Formula; Space group; Case; Functional; Remark; Result
β-Si3N4(0001) terminated with 6.0 OH and 6.0 NH per nm², at an adsorbed HF coverage of 2.7 per nm²; -; 1.50 nm² surface cell; r2SCAN+rVV10; "a rebuilt layer, which a real surface needn't reach; the starting surface has a lower form"; "VBM of the upper half of the slab vs. vacuum -5.42 eV; E_CBM − E_vac for the slab's top half -0.83 eV"
vacancy-compensated Y-doped Pca2₁ ZrO2, Y on 12.5% of cation sites and vacancies on 3.12% of O sites; -; (001) film, ε_xx = ε_yy = 0%, single SQS cell (Zr28Y4O62); r2SCAN+rVV10; a more distorted form of the stress-free polar phase is lower; "mean Born dynamical charge of Y 3.99 e; mean Born dynamical charge of Zr 5.29 e; mean Born dynamical charge of O -2.65 e"
protonolysis reaction GeCl2(NH2)2(g) + NH3(g) → GeCl(NH2)3(g) + HCl(g); -; -; PBE0-D3(BJ)//ωB97X-D3(BJ); -; 298 K reaction enthalpy 57.9 kJ/mol
a free-standing (011) film of 3 cation layers cut from non-polar orthorhombic (Pbcn) HfO2; -; indexed on a 4.9 × 5.7 × 5.2 Å cell, bare; r2SCAN+rVV10; "not checked against measurements; it may have no barrier to the lower form; only metastable"; "mid-film cation–anion polar displacement (in-plane magnitude) 0.086 Å; magnitude of the out-of-plane cation–anion polar displacement at the film center 0.000 Å"
ZrHfO4; Pc, No. 7; (H_i + V_O) complex, 1Hf+2Zr-coordinated O site (mean 2.11 Å), net spin polarization 0 μB in the +1 charge state and 1 μB in the 0 charge state; HSE06; "one charge is never the lowest (negative U); from an extrapolated curve; such barriers missed their lab check, and real ones can be far lower"; "classical activation energy for electron capture at charge +1, from the CC diagram 0.01 eV; E_b (Marcus), electron capture, q = +1 0.02 eV"
N_O substitutional defect near the Al2O3/GaN(0001) interface; -; 1.1 Å into amorphous Al2O3 from interface 2 (N face, (000-1), of GaN), site bonded to 3 Al; TASK; "one site in one model; shallow levels aren't counted"; "stable charge state at the VBM of GaN 0.00 e; stable charge state for the Fermi level at the GaN conduction band minimum -1 e"
gas-phase dissociative ionization e⁻ + CoCp(C2Me2) → Co(C2Me2) + Cp⁺ + 2 e⁻; -; C2Me2: 2-butyne; B2GP-PLYP-D3(BJ)//ωB97X-D3(BJ); "not checked against measurements; a ground state's spin is unsure; spin-contaminated"; 0 K thermochemical threshold energy 12.00 eV
amorphous In-Ga-Zn oxide (In:Ga:Zn = 1:4:1); -; Ga atom (bonded to 5 O at 1.85 to 1.98 Å), defect-free, quenched sample 3; r2SCAN with semicore states; "such values missed their lab check; a learned potential made the glass"; ⁷¹Ga quadrupolar coupling constant C_Q 19.6 MHz
amorphous InGaO_x (In/Ga = 1/1); -; "Ga atom (bonded to 4 O; 2.28 Å from the defect) at interstitial H (charge -1; as a hydroxyl; nearest metals Ga at 2.3 Å, Ga at 2.5 Å, In at 2.5 Å, In at 3.2 Å and In at 3.2 Å)"; r2SCAN; "such values missed their lab check; a learned potential made the glass; metals trap two of the electrons, and in HSE06 such forms are almost never as stable as charge +1; includes a lasting rearrangement of the glass"; "⁷¹Ga quadrupolar coupling constant C_Q 14.5 MHz; asymmetry parameter η of the electric field gradient tensor 0.48"
O vacancy–F complex near the amorphous Al2O3/bixbyite In2O3(001) interface; -; 0.0 angstroms inside the Al2O3 (amorphous) from interface 2; HISS; "one site in one model; the defect moves or rebonds away from this site; not checked against measurements"; E_b vs. free F atom (E_F = E_c of bixbyite In2O3, > 0 if bound) 5.72 eV
complex of Al(SiCl3)(CH3)Cl with SiCl3CH3 resulting from gas-phase silyl group transfer between Al(CH3)2Cl and Si2Cl6; -; multiplicity = 1; ωB97X-D3(BJ); -; "Al-C internuclear distance for the bond broken in going from reactants to products 4.47 Å; Mayer bond order of the Al–C bond broken in the reaction 0.00; internuclear distance R(Si-Si) of the bond that undergoes scission 4.56 Å; Mayer index for the Si–Si bond that undergoes scission 0.00; Al–Si distance (bond formed in the reaction) 2.43 Å; Al-Si Mayer bond order (bond formed by the reaction) 0.83"
amorphous InZnO_x (In/Zn = 5/1); -; "O atom (bonded to 3 In; 3.29 Å from the defect) at an O vacancy (charge +2; the missing O was bonded to 3 In; nearest metals In at 2.2 Å, In at 2.4 Å, In at 2.7 Å, Zn at 2.9 Å and In at 3.4 Å)"; r2SCAN; "not checked against measurements; a learned potential made the glass; without the cell's charged background, about 0.2 eV higher per unit of positive charge; with the core hole its sign may differ"; "O 1s XPS binding energy shift (initial-state approximation) referenced to the mean of all O sites in the defect-free film -0.40 eV; O 1s binding energy shift without final-state effects, relative to the same atom in the absence of the defect 0.25 eV"
amorphous oxide with a metal composition of In:Ga:Zn = 10:1:1; -; "In atom (bonded to 5 O; to 6 O without the defect; 3.90 Å from the defect) at interstitial H (charge -1; as a hydroxyl; nearest metals In at 2.5 Å, In at 2.7 Å, In at 2.8 Å, Ga at 2.8 Å and Ga at 2.9 Å)"; LAK on r2SCAN geometries; "such values missed their lab check, which had only other elements; a learned potential made the glass; it may ionize in a larger cell; metals trap two of the electrons, and in HSE06 such forms are almost never as stable as charge +1"; ¹¹⁵In C_Q -303 MHz
zincblende InP; F-43m, No. 216; (V_P + Se_P) complex, q = +1, S = 1/2, approximately C1 symmetry; HSE06; this charge is never the stable one; "total indium spin population 0.66 electrons; total phosphorus spin population 0.32 electrons; total selenium spin population 0.02 electrons"
4H-SiC; P63mc, No. 186; (F_i + Cl_C) complex, 4H polytype, charge +1, spin 1/2, on the hexagonal site of C, about C1 symmetry, nucleus: Cl with 4 Si at 2.06 to 2.55 Å and 1 F at 2.18 Å, part of the defect, 2.55 Å from the atom with the most spin; PBEsol on HSE06 geometries; -; "³⁵Cl quadrupole coupling constant -16.0 MHz; integrated spin magnetization in the atom's Voronoi volume 0.025 electrons"
cubic Y2O3; Ia-3, No. 206; (Ge_Y + Al_Y) complex, charge 0, spin 1/2, on the Y site with 6 O at a mean 2.28 Å and the Y site with 6 O at a mean 2.28 Å, about C1 symmetry, nucleus: Y with 6 O at 2.25 to 2.37 Å, 3.79 Å from the atom with the most spin; r2SCAN on HSE06 geometries; this charge is never the stable one; integrated spin magnetization in the atom's Voronoi volume 0.007 electrons